DFT results

DD-PBE0 on HSE06 geometries gives S on O's site next to interstitial O in alpha-quartz SiO2 (P3221) (charge -1, spin 1/2, about C1 symmetry, nucleus: O with 2 Si at 1.59 to 1.77 Å, part of the defect, 2.4 Å from the atom with the most spin) (remark: this charge is never the stable one; the sign means little, as η is near 1) a quadrupolar coupling constant χ of oxygen-17 of 4.12 MHz.

r2SCAN on HSE06 geometries predicts that a Cd_{Mg} center in Mg1 O1 (Fm-3m, cubic) (charge +1, spin 1/2, about D2h symmetry, nucleus: O with 6 Mg at 2.07 to 2.12 Å, 2.94 Å from the atom with the most spin, mean of 4 alike) has a quadrupolar coupling constant χ of oxygen-17 of 0.15 MHz and a net spin within the atom's Voronoi cell of 0.011 electrons.

r2SCAN on HSE06 geometries gives Zn_{Al}–Zn_{Al} in alpha-Al2O3 (R-3c, rhombohedral) (charge -1, spin 1/2, about C1 symmetry, nucleus: O with 3 Al at 1.82 to 1.93 Å and 1 Zn at 1.92 Å, 3.91 Å from the atom with the most spin) (remark: HSE06, which gave the structure, may spread the hole too far) a quadrupolar coupling constant χ of oxygen-17 of 2.36 MHz and a net spin within the atom's Voronoi cell of 0.059 electrons.

r2SCAN on HSE06 geometries predicts that La_{Hf}–W_{Hf} in monoclinic HfO2 (P2_1/c, monoclinic) (charge +2, spin 1/2, about C1 symmetry, nucleus: O with 3 Hf at 2.04 to 2.14 Å, 2.83 Å from the atom with the most spin) (remark: the sign means little, as η is near 1) has a quadrupolar coupling constant χ of oxygen-17 of 0.51 MHz.

r2SCAN on HSE06 geometries gives La_{Hf}–Vac_{O} in zircon-type HfSiO4 (charge -2, spin 1/2, about Cs symmetry, nucleus: O with 1 Si at 1.72 Å and 2 Hf at 2.07 to 2.19 Å, 4.34 Å from the atom with the most spin, mean of 2 alike) a quadrupolar coupling constant χ of oxygen-17 of 2.28 MHz and a net spin within the atom's Voronoi cell of 0.019 electrons.

r2SCAN on HSE06 geometries predicts that a Pd_{Ga} center in monoclinic Ga2O3 (charge -1, spin 1, on the Ga site with 6 O at a mean 2.00 Å, about Cs symmetry, nucleus: O with 3 Ga at 1.84 to 2.03 Å and 1 Pd at 2.17 Å, 2.17 Å from the atom with the most spin, mean of 3 alike) has a quadrupolar coupling constant χ of oxygen-17 of -2.75 MHz and a net spin within the atom's Voronoi cell of 0.089 electrons.

r2SCAN on HSE06 geometries gives a Tc_{Ti} center in rutile (TiO2) (charge -2, spin 3/2, about Cs symmetry, nucleus: O with 2 Ti at 1.87 to 2.01 Å and 1 Tc at 1.97 Å, 1.97 Å from the atom with the most spin) (remark: this charge is never the stable one) a quadrupolar coupling constant χ of oxygen-17 of -2.09 MHz and a net spin within the atom's Voronoi cell of 0.079 electrons.

PBEsol on HSE06 geometries predicts that Mo on Zn's site in wurtzite ZnO (P63mc) (charge +3, spin 1/2, about Cs symmetry, nucleus: O with 4 Zn at 1.94 to 1.98 Å, 4.02 Å from the atom with the most spin, mean of 2 alike) (remark: the sign means little, as η is near 1) has a quadrupolar coupling constant χ of oxygen-17 of -0.33 MHz.

r2SCAN on HSE06 geometries predicts that Y on Zr's site next to a vacancy of O in monoclinic ZrO2 (P21/c) (charge 0, spin 1/2, on the O site with 3 Zr at a mean 2.09 Å, about C1 symmetry, nucleus: O with 3 Zr at 2.05 to 2.20 Å, 3.77 Å from the atom with the most spin) has a quadrupolar coupling constant χ of oxygen-17 of 0.90 MHz and a net spin within the atom's Voronoi cell of 0.034 electrons.

r2SCAN on HSE06 geometries gives a Fe_{Y} center in C-type Y2O3 (charge +1, spin 2, on the Y site with 6 O at a mean 2.28 Å, about Ci symmetry, nucleus: O with 1 Fe at 2.24 Å and 3 Y at 2.24 to 2.29 Å, 2.24 Å from the atom with the most spin, mean of 2 alike) a quadrupolar coupling constant χ of oxygen-17 of -2.77 MHz and a net spin within the atom's Voronoi cell of 0.125 electrons.

r2SCAN on HSE06 geometries predicts that Al on Si's site next to P on Si's site in ZrSiO4 (I41/amd) (charge +1, spin 1/2, about Cs symmetry, nucleus: O with 1 Al at 1.81 Å and 2 Zr at 2.23 to 2.34 Å, with the most spin) has a quadrupolar coupling constant χ of oxygen-17 of -11.6 MHz and a net spin within the atom's Voronoi cell of 0.699 electrons.

r2SCAN on HSE06 geometries gives Al_{Zr}–N_{O} in ordered Hf0.5Zr0.5O2 (Pc, monoclinic) (polar orthorhombic phase, Hf and Zr in alternate (001) planes, charge -1, spin 1/2, on the O site with 1 Hf and 2 Zr at a mean 2.11 Å, about C1 symmetry, nucleus: O with 2 Hf at 2.12 to 2.27 Å and 2 Zr at 2.14 to 2.28 Å, 2.91 Å from the atom with the most spin) a quadrupolar coupling constant χ of oxygen-17 of -1.00 MHz and a net spin within the atom's Voronoi cell of 0.020 electrons.